Calculated properties

Formula & Space group & Case & Functional & Result & experimental value \\
\hline
La$_3$GaO & P4/mmm & neutral H interstitial ($\mathrm{H_{i}}$), 25-atom cell & r2SCAN+SOC & mean density of states in a window of roughly ±0.4 eV centred on E$_F$ 0.791 states/eV per atom & - \\
Zr5NbPt2 & P-4m2 & - & DFT-PBEsol & volume per atom 19.0 Å³/atom & - \\
Gd2S3-type Sc$_2$O$_3$ & Pnma & - & DSH & computed VBM–CBM gap 4.98 eV & Sc2O3 (cubic, Ia-3): band gap 6.0 eV \\
Mg2RhAu & Fm-3m & - & DFT-PBEsol & volume per atom 15.7 Å³/atom & - \\
K$_2$CuVS$_4$ (100) surface & Fddd & 4.0 Å film & HSEsol & E$_{vac}$ − E$_{VBM}$ 4.72 eV & - \\
Sc$_4$Ag$_2$ZnAl & R$\bar{3}$m & neutral antisite Ag on the Sc sublattice (AgSc) (14-fold site), 32-atom cell & HSEsol & mean density of states in a window of roughly ±0.4 eV centred on E$_F$ 0.507 states/eV per atom & - \\
Pb$_2$Cd$_2$S$_3$Te (010) surface & Cm & 8.2 Å film & GAM & E$_{vac}$ − E$_{VBM}$ 4.91 eV & - \\
Hf$_5$GaSb$_3$ & P6$_3$/mcm & Pb on the Sb site (PbSb), 1 in 12 & SCAN & mean density of states in a window of roughly ±0.4 eV centred on E$_F$ 0.386 states/eV per atom & - \\